| formula | symmetry | system | experiment | functional | remark | theoretical band-gap energy [eV] |
|---|---|---|---|---|---|---|
| MoTaHf$_{2}$Ge$_{2}$ | No. 26 | - | - | LAK | - | 0.00 |
| Al$_{2}$Pt | - | (311) slab, around 7 angstroms thick, outermost aluminum swapped out for nickel | - | r2SCAN | - | 0.00 |
| Y6MnSn2 | P-62m | - | - | HSE06 | - | 0.00 |
| Sn$_{2}$MgCaO$_{6}$ | No. 146 | - | - | r2SCAN | - | 3.41 |
| Ga$_{2}$Ca$_{3}$O$_{6}$ | No. 139 | - | - | LDA | - | 1.49 |
| (100)-oriented Al$_{2}$Au$_{2}$Sr surface | No. 129 | 6.7 Å thick layer | - | HSE06 | - | 0.00 |
| (110)-oriented AgAu$_{4}$ surface | No. 12 | 10.3 Å thick layer | - | PBEsol | - | 0.00 |
| (110)-oriented CaSr$_{3}$S$_{4}$ surface | No. 123 | 14.7 Å thick layer | - | HSE06 | - | 3.49 |
| (001)-oriented Bi$_{2}$SO$_{6}$ surface | No. 15 | 15.6 Å thick layer | - | HSE06 | - | 4.45 |
| (100)-oriented WTa$_{4}$C$_{5}$ surface | No. 12 | 9.0 Å thick layer | - | HSE06 | - | 0.00 |
| Fe12CoNi3 | Pm-3m | - | - | HSE06 | - | 0.00 |
| MgRu2Sn2 | P4/mbm | - | - | optB88-vdW | - | 0.00 |
| (110)-oriented AlCu$_{2}$Pt surface | No. 216 | 6.3 Å thick layer | - | HSE06 | - | 0.00 |
| (001)-oriented orthorhombic ZrCaO$_{3}$ surface | No. 62 | 8.3 Å thick layer | - | HSE03 | - | 5.04 |
| PtI$_{3}$ | No. 150 | - | - | HSE06 | - | 0.00 |
| Mg2Zn2Al | - | (100) film, about 13 Å thick (on the ordered crystal's own axes), with In for the outermost Mg | - | HSE06 | - | 0.00 |
| (100)-oriented In$_{5}$Sr surface | No. 65 | 9.4 Å thick layer | - | WC | - | 0.00 |
| GaZnNi$_{2}$Sc$_{4}$ | No. 166 | - | - | PBEsol | - | 0.00 |
| Mo$_{2}$Y$_{2}$Ge$_{2}$C | - | (100) slab, with a thickness of about 9 Å, orientation given in the ordered crystal's own axes | - | r2SCAN | - | 0.00 |
| Mg2Si | P-62m | - | Mg2Si (cubic, Fm-3m): band gap = 0.77 eV | HSE06 | - | 0.00 |
| (010)-oriented GaPt$_{2}$Zr$_{2}$ surface | No. 15 | 5.6 Å thick layer | - | HSE12 | - | 0.00 |
| BaSiTe$_{3}$ | No. 2 | - | - | SCAN+rVV10 | - | 1.39 |
| BaFe2Si2 | I4/mmm | (101) surface, 7.6 Å film | - | HISS | - | 0.00 |
| Sn$_{3}$Ru$_{2}$Fe | No. 74 | - | - | HSE06 | - | 0.00 |
| BaInGe | P3m1 | (11-20) surface, 9.1 Å film | - | HSE06 | - | 0.00 |
| AuSnBi | P3m1 | (11-20) surface, 8.4 Å film | - | r2SCAN | - | 0.00 |
| Co2PdNi2 | R-3m | (10-11) surface, 8.8 Å film | - | r2SCAN | - | 0.00 |
| (11-20)-oriented B$_{2}$PSb surface | No. 160 | 8.6 Å thick layer | - | HSE06 | - | 0.78 |
| Ga$_{2}$InB$_{2}$N$_{5}$ | No. 1 | - | - | PBEsol | doubtful: it relaxed to a cell whose proportions differ from the given one's by over 8% | 1.95 |
| Sn$_{2}$Pb$_{2}$Se$_{3}$Te | No. 38 | - | - | LDA (VWN) | doubtful: the gap is so narrow that the bands may be crossed or inverted | 0.13 |
| (110)-oriented AgCs$_{5}$Br$_{4}$ surface | No. 139 | 10.8 Å thick layer | - | HSE06 | - | 2.31 |
| Mn8N | - | (111) film, about 8 Å thick, with Fe for the outermost Mn | - | r2SCAN | - | 0.00 |